* Ti₄Pt₃ in R3̄, #148, Hf-for-Ti substitution (HfTi) (site 2 of 3), 1 in 16: MACE-MPA-0 (machine-learned potential) substitution energy 0.0 eV
* Ti₂GaC MAX phase(101̄0) surface in P6₃/mmc, #194, 10.5 Å film: LDA (remark: doubtful: it includes the strain energy of another functional's geometry) surface energy 3.0 J/m2
* HfNbCS in P6̄m2, #187: HISS computed band gap 0.0 eV
* ZnN6 in C2, F substituting for N (site 4 of 8), 2.78% F: r²SCAN+rVV10 net spin moment of the cell 2 μB, largest spin moment on one atom 0.610 μB